r²SCAN+rVV10 gives the lanthanum aluminate (10−10)–rhodium(111) interface a spacing of 1.75 Å.
r²SCAN+rVV10 predicts that the baddeleyite-type hafnium oxide (001)–rhenium(0001) interface has a spacing of 1.46 Å.
r²SCAN+rVV10 predicts that the TaN-ended tungsten carbide-type tantalum nitride (10−11)–palladium(001) interface has a spacing of 2.03 Å.
r²SCAN+rVV10 gives the tetragonal zirconia-type hafnium oxide (101)–iridium(111) interface a spacing of 2.06 Å.
r²SCAN+rVV10 gives Cr(110) on PbF2(110) (fluorite structure) a spacing of 1.42 Å.
r²SCAN+rVV10 predicts that the lanthanum gallate (010)–indium(101) interface has a spacing of 1.79 Å.
r²SCAN+rVV10 predicts that the YLF(112)–cadmium(0001) interface has a spacing of 2.69 Å.
r²SCAN+rVV10 predicts that the magnesium carbonate (10−14)–silver(111) interface has a spacing of 2.65 Å.
r²SCAN+rVV10 gives the sodium oxide (111)–iron(110) interface a spacing of 2.86 Å.
r²SCAN+rVV10 gives the lead tungstate (001)–nickel(001) interface a spacing of 1.55 Å.
r²SCAN+rVV10 gives Pt(111) on YOF(0001) (rhombohedral oxyfluoride structure) a spacing of 2.56 Å.
r²SCAN+rVV10 predicts that CuPd(110) on N-ended Ta2N(−12−11) (ε-Fe2N structure) has a spacing of 1.43 Å.
r²SCAN+rVV10 predicts that the scandium oxide (110)–copper(001) interface has a spacing of 1.90 Å.
r²SCAN+rVV10 predicts that Zn(0001) on SrO-ended SrTiO3(001) (cubic perovskite structure) has a spacing of 2.75 Å.
r²SCAN+rVV10 gives RuAl(110) on TiSi2(111) (C54 structure) a spacing of 1.64 Å.
r²SCAN+rVV10 predicts that the yttrium orthosilicate (−111)–osmium(0001) interface has a spacing of 2.13 Å.
r²SCAN+rVV10 predicts that the titanium carbide (110)–nickel monoaluminide (110) interface has a spacing of 1.62 Å.
r²SCAN+rVV10 predicts that the corundum-type alumina(01−12)–CuZn(110) interface has a spacing of 2.16 Å.
r²SCAN+rVV10 predicts that Ta(110) on Ca-ended CaTiO3(010) (orthorhombic perovskite structure) has a spacing of 2.22 Å.
r²SCAN+rVV10 predicts that the baddeleyite-type zirconia(111)–gold(001) interface has a spacing of 2.02 Å.
r²SCAN+rVV10 predicts that the aluminum fluoride (10−10)–thallium(0001) interface has a spacing of 2.63 Å.
r²SCAN+rVV10 gives the palladium silicide (0001)–lanthanum(001) interface a spacing of 1.36 Å.
r²SCAN+rVV10 gives the niobium pentoxide (100)–palladium(111) interface a spacing of 2.05 Å.
r²SCAN+rVV10 gives the α-cristobalite-type silica(001)–silver(111) interface a spacing of 1.87 Å.